r²SCAN+U predicts that MgMnSe2O8 (space group I-4m2) has a mean combined spin moment of each Mn atom and the polarization it induces of 5 Bohr magnetons.
r²SCAN+rVV10 gives MnZnBaSe3 (space group Cmcm) a mean combined spin moment of each Mn atom and the polarization it induces of 5 Bohr magnetons.
r²SCAN+U+rVV10 gives Fe2LiCsI8 (space group P-3) a mean combined spin moment of each Fe atom and the polarization it induces of 5 Bohr magnetons.
r2SCAN predicts that HfCo2Ge (space group Cmcm) has a mean combined spin moment of each Co atom and the polarization it induces of 1.07 Bohr magnetons.
r2SCAN predicts that AlMnV (space group P3m1) has a mean combined spin moment of each V atom and the polarization it induces of 1.85 Bohr magnetons and a mean combined spin moment of each Mn atom and the polarization it induces of 2.68 Bohr magnetons.
r²SCAN+U predicts that Mn2MgNa2O6 (space group R-3) has a mean combined spin moment of each Mn atom and the polarization it induces of 3 Bohr magnetons.
r2SCAN predicts that VP2 (space group I4/mcm) has a mean combined spin moment of each V atom and the polarization it induces of 0.87 Bohr magnetons.
r²SCAN+U predicts that CrOF (space group P21/c) has a mean combined spin moment of each Cr atom and the polarization it induces of 3 Bohr magnetons.
r²SCAN+U predicts that CaGa2VO6 (space group C2/c) has a mean combined spin moment of each V atom and the polarization it induces of 1 Bohr magnetons.
r2SCAN predicts that bismuth cuprate (Bi2CuO4) (space group I4/mmm) has a mean combined spin moment of each Cu atom and the polarization it induces of 0.60 Bohr magnetons.
r²SCAN+rVV10 predicts that C32H30Mn2N2O10 (space group P-1) has a mean combined spin moment of each Mn atom and the polarization it induces of 5 Bohr magnetons.
r2SCAN gives Ag2NaTeCl8 (space group P2/m) a mean combined spin moment of each Ag atom and the polarization it induces of 0.33 Bohr magnetons.
r2SCAN gives Mn4MgCu3O12 (space group Im-3) a mean combined spin moment of each Cu atom and the polarization it induces of 0.81 Bohr magnetons and a mean combined spin moment of each Mn atom and the polarization it induces of 2.85 Bohr magnetons.
r2SCAN gives PaCrO5 (space group C2) a mean combined spin moment of each Cr atom and the polarization it induces of 1 Bohr magnetons.
r2SCAN predicts that RuBiCaO6 (space group P-31c) has a mean combined spin moment of each Ru atom and the polarization it induces of 2.74 Bohr magnetons.
r2SCAN predicts that Bi2LaO4Se (space group P4/mmm) has a mean combined spin moment of each Se atom and the polarization it induces of 1 Bohr magnetons.
r²SCAN+U predicts that NbVO4 (space group C2/m) has a mean combined spin moment of each V atom and the polarization it induces of 2 Bohr magnetons.
r2SCAN predicts that Mn2TlRb3Br9 (space group P-3m1) has a mean combined spin moment of each Mn atom and the polarization it induces of 4.52 Bohr magnetons.
r2SCAN gives GaCrSe3 (space group Pnma) a mean combined spin moment of each Cr atom and the polarization it induces of 3 Bohr magnetons.
r²SCAN+U predicts that dicobalt diphosphate (Co2P2O7) (space group P21/c) has a mean combined spin moment of each Co atom and the polarization it induces of 3 Bohr magnetons.
r²SCAN+U predicts that FeCl2F (space group Pnna) has a mean combined spin moment of each Fe atom and the polarization it induces of 5 Bohr magnetons.
r²SCAN+U predicts that NiCa2Te4O10Cl2 (space group P-1) has a mean combined spin moment of each Ni atom and the polarization it induces of 2 Bohr magnetons.
r²SCAN+U gives cotunnite-type manganous fluoride a mean combined spin moment of each Mn atom and the polarization it induces of 5 Bohr magnetons.
r²SCAN+rVV10 gives C10H12MnN2O8S2 (space group P21/c) a mean combined spin moment of each Mn atom and the polarization it induces of 5 Bohr magnetons.
r2SCAN gives orthorhombic perovskite lanthanum orthochromite a mean combined spin moment of each Cr atom and the polarization it induces of 2.93 Bohr magnetons.
r2SCAN gives MnCa2Sb2 (space group Cmc21) a mean combined spin moment of each Mn atom and the polarization it induces of 4.8 Bohr magnetons.
r2SCAN predicts that CsRuS2O8 (space group C2/m) has a mean combined spin moment of each Ru atom and the polarization it induces of 1 Bohr magnetons.
r²SCAN+U gives MnIn2F6 (space group P-1) (remark: Some of its fitted couplings may be false, so none of these values can be relied on) a mean combined spin moment of each Mn atom and the polarization it induces of 5 Bohr magnetons.
r²SCAN+U gives InEuI3 (space group Cmcm) a mean combined spin moment of each Eu atom and the polarization it induces of 6.96 Bohr magnetons.
r²SCAN+U gives PdNiZnF6 (space group P-31c) a mean combined spin moment of each Ni atom and the polarization it induces of 2 Bohr magnetons and a mean combined spin moment of each Pd atom and the polarization it induces of 2 Bohr magnetons.
r²SCAN+U+rVV10 gives VBiNaCl6 (space group P-31c) a mean combined spin moment of each V atom and the polarization it induces of 3 Bohr magnetons.
r²SCAN+U gives RbEuPS4 (space group P21/m) a mean combined spin moment of each Eu atom and the polarization it induces of 6.98 Bohr magnetons.